First-principles data

1. PrPdSn intermetallic (P-62m): r2SCAN (remark: metallic, and in good metals electrons carry most of the heat) Pugh's ratio B/G 2.11, longitudinal acoustic velocity 4.19 km/s, speed of sound (transverse waves) 2.25 km/s, v_m 2.52 km/s, Debye temperature θ_D 262 K, minimum lattice thermal conductivity 0.59 W/m-K
2. BaO8P2Ti (P-3m1): r2SCAN bulk modulus B 80 GPa
3. Cu2MnO24P6V3 (P1): HSE06 largest absolute integrated magnetization in any Mn atomic sphere 3.29 Bohr magnetons, largest absolute integrated magnetization in any V atomic sphere 1.35 Bohr magnetons, largest absolute integrated magnetization in any Cu atomic sphere 0.81 Bohr magnetons
4. arsenic selenide (As2Se3) (P-1): r2SCAN+rVV10 hole eff. mass (2° from [101]) 0.56 m_e, effective hole mass at 12 degrees from the direction perpendicular to the a–c plane 1.1 m_e, hole mass 21° off the a-axis 2.8 m_e
5. As2MgSe4 (R-3m): r2SCAN+rVV10 effective mass of electrons 0.19 m_e
6. Zr2Rh3Cu intermetallic (P-3m1): r2SCAN modulus of rigidity 29.4 GPa, modulus of elasticity in tension 83.8 GPa, Poisson ratio 0.43, D_calc 9.68 g/cc, modulus of hydrostatic compression 188 GPa, universal elastic anisotropy (A_U) 16
7. Y2ZnSi (yttrium zinc silicide) (P2_1/m): r2SCAN volume per atom 22.9 Å³ per atom
8. FeGe2 (C2/m): r2SCAN occupation n_3d per Fe atom 6.9, band center ε_3d − E_F of occupied Fe states -2.24 eV, occupation n_4s per Ge atom 1.5, band center ε_4s − E_F of occupied Ge states -8.54 eV, occupation n_4p per Ge atom 2.7, band center ε_4p − E_F of occupied Ge states -4.02 eV
9. Mg30CoVO32 (magnesium cobalt vanadium oxide) (P4/mmm): r2SCAN+U electric field gradient V_zz at Co 10.7 ×10²¹ V/m², electric field gradient asymmetry η at the cobalt nucleus 0.07, magnitude of C_Q(Co) 108 MHz, highest Co NQR frequency 23.2 MHz, electric field gradient V_zz at V 0.046 ×10²¹ V/m², electric field gradient asymmetry η at the vanadium nucleus 0.12
10. Ni3Ir13 intermetallic (Amm2): r2SCAN calculated band gap 0.00 eV
11. orthorhombic As2BaZn2: r2SCAN electron effective mass along b 0.16 m_e, electron effective mass along [100] 0.76 m_e, m_e*[001] 0.98 m_e
12. Hf4GaGe (hafnium gallium germanide) (I422): r2SCAN calculated band gap 0.00 eV